formula & symmetry & method & result \\
\hline
RuCo3S8 & No. 148 & HSE & calculated bandgap E_g for a single spin orientation 2.66 eV \\
Mg3Cu2Si4O14 & No. 15 & r²SCAN & energy offset between the first and second valence bands 0.05 eV \\